We ran hybrid DFT (HSE06) on Y4NO3 in Pm-3m and found that its formation energy per atom is -2.65 eV/atom.
When Hf3TaFe4 in P4/mmm is calculated with hybrid DFT (HSE06) (remark: doubtful: it includes the strain energy of another functional's geometry), the formation energy per atom is 0.12 eV/atom.
When YPd4Cu2Cd in R-3m is calculated with hybrid DFT (HSE06) (remark: doubtful: it includes the strain energy of another functional's geometry), the formation energy per atom is -0.58 eV/atom.
We ran DFT (PBEsol) on RuCo4Al5 in P4/mmm and found that its formation energy per atom is -0.62 eV/atom.
When Sn2ZnN in P63/mmc is calculated with LAK (remark: doubtful: it includes the strain energy of another functional's geometry), the formation energy per atom is 0.58 eV/atom.
When In2Ga2PSb3 in P4mm is calculated with hybrid DFT (HSE06) (remark: doubtful: it includes the strain energy of another functional's geometry), the formation energy per atom is 0.11 eV/atom.
When AuNbN2 in R-3m is calculated with hybrid DFT (HSE06) (remark: doubtful), the formation energy per atom is -0.35 eV/atom.
We ran rMS-RPBEl on TaAsTe in P4/nmm (remark: doubtful: it includes the strain energy of another functional's geometry) and found that its formation energy per atom is -0.11 eV/atom.
We ran DFT (PBEsol) on Ba2ZrPbO6 in P4/mmm and found that its formation energy per atom is -2.61 eV/atom.
We ran DFT (PBEsol) on Cu2HgPbSeTe3 in Cm and found that its formation energy per atom is -0.10 eV/atom.
When Ti3FeS6 in R-3 is calculated with MACE-MPA-0 (machine-learned potential), the formation energy per atom is -1.20 eV/atom.
When C3Si2 in Imma is calculated with AM05, the formation energy per atom is 0.48 eV/atom.
We ran hybrid DFT (HSE06) on RhRu6 in R-3m and found that its formation energy per atom is 0.12 eV/atom.
We ran DFT (r2SCAN) on Sc3IrRhGe in I4/mmm and found that its formation energy per atom is -0.96 eV/atom.
We ran rSCAN on Ag3Cu2NiSn2 in R3m (remark: doubtful: it includes the strain energy of another functional's geometry) and found that its formation energy per atom is 0.08 eV/atom.
When Na2NbBr4I2 in I4/mmm is calculated with DFT (PBEsol), the formation energy per atom is -1.11 eV/atom.
When NaLuTe2 in R-3m is calculated with MACE-MPA-0 (machine-learned potential), the formation energy per atom is -1.31 eV/atom.
We ran MACE-MPA-0 (machine-learned potential) on HfVAl2N2 in Amm2 and found that its formation energy per atom is -0.59 eV/atom.
When Mn2Co3Al in P-3m1 is calculated with DFT (r2SCAN) (remark: doubtful: it includes the strain energy of another functional's geometry), the formation energy per atom is -0.29 eV/atom.
When Ba2LuO3F in P4/nmm is calculated with LAK (remark: doubtful: it includes the strain energy of another functional's geometry), the formation energy per atom is -3.55 eV/atom.
When SrSbO3 in C2/m is calculated with rSCAN, the formation energy per atom is -2.27 eV/atom.
When Ga5B3N7As in P3m1 is calculated with r²SCAN+rVV10, the formation energy per atom is -0.46 eV/atom.
We ran rSCAN on Co5Ru4 in I4/mmm (remark: doubtful: it includes the strain energy of another functional's geometry) and found that its formation energy per atom is 0.19 eV/atom.
When Mg2Hg2Zn3CdS8 in Pm is calculated with DFT (PBEsol), the formation energy per atom is -0.75 eV/atom.